Computed values

bixbyite indium oxide, defect pair of an interstitial fluorine atom and a gallium atom occupying an indium lattice site (F_{i}–Ga_{In}), charge 0, spin 1/2, on the In site with 6 O at a mean 2.18 Å, about C1 symmetry, nucleus: In with 6 O at 2.12 to 2.32 Å, 2.32 Å from the atom with the most spin
functional: DD-PBE0 on HSE06 geometries
e²Qq/h of ¹¹⁵In: -137 MHz
Voronoi atomic spin population ρ: -0.004 electrons

gallium nitride (GaN), defect pair of a lithium atom occupying a gallium lattice site and an indium atom occupying a gallium lattice site (LiGa–InGa), charge -1, spin 1/2, about Cs symmetry, nucleus: In with 4 N at 2.08 to 2.13 Å, part of the defect, 5.05 Å from the atom with the most spin
functional: r2SCAN on HSE06 geometries
e²Qq/h of ¹¹⁵In: -101 MHz
Voronoi atomic spin population ρ: 0.003 electrons